Computed values

We ran PBEsol on the YTaGe (100) surface (No. 129) (8.0 Å film) and found that its E<sub>vac</sub> − E<sub>F</sub> is 3.8 eV.
When a sheet of ZrCl (P-3m1) (2 layers) is calculated with LDA, the E<sub>vac</sub> − E<sub>F</sub> is 4.7 eV.
When the Ti<sub>2</sub>TaNi<sub>2</sub>Al<sub>5</sub> (100) surface (No. 127) (12.9 Å film) is calculated with HSE06, the E<sub>vac</sub> − E<sub>F</sub> is 4.1 eV.
When a (110) surface slab of HfAuAg (about 8 Å thick, with Cu for the outermost Ag) is calculated with r²SCAN, the E<sub>vac</sub> − E<sub>F</sub> is 4.3 eV.
We ran HSE06 on the Nb<sub>4</sub>W<sub>5</sub> (100) surface (No. 139) (4.8 Å film) and found that its E<sub>vac</sub> − E<sub>F</sub> is 3.8 eV.
When the Cu<sub>5</sub>In (10-10) surface (No. 189) (4.0 Å film) is calculated with r2SCAN+D3(BJ)-ATM, the E<sub>vac</sub> − E<sub>F</sub> is 4.3 eV.
When a (001) film of Ba3Ag2Sn2 (about 8 Å thick (on the ordered crystal's own axes), with In for the outermost Sn) is calculated with PBEsol, the E<sub>vac</sub> − E<sub>F</sub> is 2.6 eV.
When the SrIn<sub>5</sub> (10-10) surface (No. 191) (9.0 Å film) is calculated with LDA, the E<sub>vac</sub> − E<sub>F</sub> is 3.8 eV.
When the PdAu<sub>2</sub>Cu<sub>2</sub>Zn<sub>2</sub> (001) surface (No. 12) (6.3 Å film) is calculated with optB88-vdW, the E<sub>vac</sub> − E<sub>F</sub> is 4.8 eV.
When the Ru<sub>2</sub>RhAl<sub>3</sub> (110) surface (No. 123) (8.4 Å film) is calculated with PBEsol, the E<sub>vac</sub> − E<sub>F</sub> is 4.8 eV.
We ran PBEsol on Te on the S site (next to 3 Sn) in a sheet of TaSn<sub>2</sub>S<sub>4</sub>Se<sub>2</sub> (1 in 12) (remark: doubtful) and found that its E<sub>vac</sub> − E<sub>F</sub> is 5.4 eV.
When the ZrNb<sub>2</sub>CN<sub>2</sub> (10-10) surface (No. 164) (8.2 Å film) is calculated with HSE06, the E<sub>vac</sub> − E<sub>F</sub> is 4.0 eV.
When a (001) surface slab of Ir<sub>2</sub>O<sub>2</sub>F<sub>3</sub> (about 11 Å thick (on the ordered crystal's own axes), with Br for the outermost F) is calculated with GAM, the E<sub>vac</sub> − E<sub>F</sub> is 6.0 eV.
When the Mg<sub>3</sub>Y<sub>3</sub>Rh<sub>2</sub>Zn (10-10) surface (No. 189) (19.2 Å film) is calculated with WC, the E<sub>vac</sub> − E<sub>F</sub> is 2.4 eV.
When the VW<sub>5</sub>Mo<sub>6</sub> (001) surface (No. 71) (19.9 Å film) is calculated with r²SCAN, the E<sub>vac</sub> − E<sub>F</sub> is 4.7 eV.
When a (100) surface slab of LaNiCuSi<sub>2</sub> (about 8 Å thick (on the ordered crystal's own axes), with Ag for the outermost Cu) is calculated with HISS+SOC, the E<sub>vac</sub> − E<sub>F</sub> is 4.1 eV.
When the Ba<sub>2</sub>AgO<sub>4</sub> (100) surface (No. 139) (10.3 Å film) is calculated with MS-PBEl, the E<sub>vac</sub> − E<sub>F</sub> is 4.0 eV.
We ran PBEsol on the Ba<sub>4</sub>AuAg<sub>2</sub> (110) surface (No. 12) (13.8 Å film) and found that its E<sub>vac</sub> − E<sub>F</sub> is 2.4 eV.
We ran HSE06 on the (100) surface of La3Bi7 (Cmmm) (9.7 Å film) and found that its E<sub>vac</sub> − E<sub>F</sub> is 4.1 eV.
We ran r2SCAN+SOC on the NbSn<sub>2</sub> (100) surface (No. 139) (9.1 Å film) and found that its E<sub>vac</sub> − E<sub>F</sub> is 4.4 eV.
When the (100) surface of YVGe (P4/nmm) (7.7 Å film) is calculated with PBEsol, the E<sub>vac</sub> − E<sub>F</sub> is 3.6 eV.
When the In<sub>3</sub>Se<sub>2</sub>S<sub>2</sub> (110) surface (No. 12) (11.1 Å film) is calculated with r²SCAN, the E<sub>vac</sub> − E<sub>F</sub> is 5.2 eV.
We ran HSE06 on the La<sub>8</sub>AgSn<sub>2</sub> (010) surface (No. 12) (8.0 Å film) and found that its E<sub>vac</sub> − E<sub>F</sub> is 3.0 eV.
When the Ti<sub>3</sub>Ni<sub>2</sub> (110) surface (No. 123) (8.4 Å film) is calculated with mBEEF, the E<sub>vac</sub> − E<sub>F</sub> is 3.9 eV.
When the ZrAuIn (11-20) surface (No. 186) (9.1 Å film) is calculated with HISS, the E<sub>vac</sub> − E<sub>F</sub> is 4.4 eV.
When the NbGa (001) surface (No. 141) (4.9 Å film) is calculated with r2SCAN+D3(BJ)-ATM (remark: doubtful), the E<sub>vac</sub> − E<sub>F</sub> is 3.9 eV.
We ran SG4 on a (001) surface slab of Pb<sub>8</sub>Te (about 10 Å thick, with Ge for the outermost Pb) and found that its E<sub>vac</sub> − E<sub>F</sub> is 4.4 eV.
We ran r2SCAN+rVV10 on a nanosheet of Li<sub>2</sub>HOCl (No. 99) (3 layers) (remark: doubtful) and found that its E<sub>vac</sub> − E<sub>F</sub> is 8.9 eV.
When the (010) surface of VNiSi (Pnma) (5.3 Å film) is calculated with PBEsol (remark: doubtful), the E<sub>vac</sub> − E<sub>F</sub> is 4.7 eV.
We ran HSE06 on the Sc<sub>2</sub>NiIn<sub>2</sub>Sn<sub>4</sub> (100) surface (No. 65) (8.5 Å film) and found that its E<sub>vac</sub> − E<sub>F</sub> is 4.2 eV.
We ran PBEsol on the (11-20) surface of In5P3As2 (R-3m) (5.8 Å film) and found that its E<sub>vac</sub> − E<sub>F</sub> is 4.5 eV.
We ran PBEsol on a (101) surface slab of RuIrCu (about 10 Å thick, with Rh for the outermost Cu) and found that its E<sub>vac</sub> − E<sub>F</sub> is 4.9 eV.